Calculated properties

According to PBEsol, Hf substituting for Zr (13-fold site) in Zr3AgZn2 [P4/mmm] (1 in 12) (remark: doubtful: the k-mesh, or the interpolation on it, may be too coarse) has an a-axis length of 3.122 Å and a unit cell dimension c of 11.23 Å.
At the PBEsol level, Pd20AgAu3 [I4/mmm] shows a volume per atom of 14.9 Å3/atom.
According to optB88-vdW, orthorhombic PtSnTe [No. 29] (remark: doubtful: it includes the strain energy of another functional's geometry) has an E_form of -0.42 eV per atom.
At the HSE06 level, tetragonal RuRh₂Pt [No. 139] shows a mean density of states in a window of roughly ±0.4 eV centred on EF of 0.848 states/eV per atom.
According to PBEsol, the (010) surface of orthorhombic SrN₆ [No. 70] (11.5 Å film) has a surface formation energy of 0.34 J m⁻².
According to BEEF-vdW, Cd substituting for Cu (next to 6 Hf and 3 Zn) in HfCuZn [P31m] (1 in 9) has a substitution energy E_sub of 1.15 eV.
At the r2SCAN level, orthorhombic CrZn₃Ir₅ [No. 44] shows a calculated band gap of 0.00 eV.
According to LDA, a 2D sheet of monoclinic YGaI₄ [No. 12] (1 layer) has a directional harmonic mean hole mass ⟨1/mh*⟩⁻¹ of 0.530 m0.
According to PBEsol, orthorhombic RuCo₄Al₂Si₃ [No. 38] has a mean density of states in a window of roughly ±0.4 eV centred on EF of 0.458 states/eV per atom, a spin polarization near EF of 2.30 %, a highest spin magnetic moment among all atomic sites of 0.668 μ_B and an energy of mixing ΔE_mix (reference states: RuCo₄Al₅ and RuCo₄Si₅, both in space group Cmmm) of -57.86 meV/atom.
According to optB88-vdW, the (110) surface of orthorhombic Sr₂Au₂Bi [No. 65] (13.5 Å film) has a mean density of states in a window of roughly ±0.2 eV centred on EF of 0.321 states/eV per atom.
At the r²SCAN+D3(BJ) level, the (110) surface of cubic Rb₂NaRhF₆ [No. 225] (9.0 Å film) shows a calculated band gap of 1.94 eV.
At the PET-OMat-S (machine-learned potential) level, a neutral Bi-on-Te antisite in La3Bi2Te [P-3m1] (24-atom cell, from the pure elements) shows a formation enthalpy of 1.16 eV.
According to rVV10, a neutral Nb monovacancy in hexagonal VNbO₄ [No. 187] (24-atom cell) (remark: doubtful) has a mean density of states in a window of roughly ±0.4 eV centred on EF of 0.360 states/eV per atom, a spin polarization near EF of -44.66 % and a total magnetic moment per cell of 3.887 μ_B.
According to r2SCAN, the (100) surface of tetragonal YScAs [No. 129] (8.1 Å film) has a WF of 3.40 eV.
According to PBEsol, the (100) surface of Ca2BeN2 [I4/mmm] (3.5 Å film) has an ionisation energy of 1.82 eV.
At the MS0 level, neutral antisite Se on the Cr sublattice in orthorhombic CrAsSe [No. 29] (24-atom cell) shows a total magnetic moment per cell of 20 μ_B and a highest spin magnetic moment among all atomic sites of 2.965 μ_B.
At the PBEsol level, tetragonal Tl₂SeI₄ [No. 139] shows a θD from elastic constants of 107.1 K.
At the PBEsol level, hexagonal GdPdIn [No. 189] shows a magnetic moment per atom of 2.38 μB per atom.
According to r2SCAN, Ru3Co3Rh2 [Pmm2] has a mass density of 11.20 g/cm^3, an average nearest-neighbour interatomic distance of 2.574 Å, an a-axis length of 2.671 Å, a b of 4.196 Å, a unit cell dimension c of 9.077 Å and a mean bond length at the Rh site for 12-fold coordination of 2.625 Å.
According to BEEF-vdW, a 2D sheet of 2H-NbTe₂ (3 layers) has a cleavage energy of 0.29 J m⁻².
At the PET-MAD-S 1.6 (machine-learned potential) level, neutral antisite W on the Ta sublattice in monoclinic Ta₂WMo₂Si₃ [No. 15] (32-atom cell, from the pure elements) shows a formation enthalpy of 0.80 eV.
According to PBEsol, neutral antisite Hf on the Al sublattice in tetragonal HfPt₅Al [No. 123] (28-atom cell) has a mean density of states in a window of roughly ±0.4 eV centred on EF of 0.297 states/eV per atom.
According to PET-MAD-S 1.6+D3(BJ) (machine-learned potential), monoclinic InGa₅Se₅S [No. 8] has a volume per atom of 24.7 Å3/atom.
At the PBEsol level, Ni5SnAs2 [Immm] shows an E_form of -0.30 eV per atom.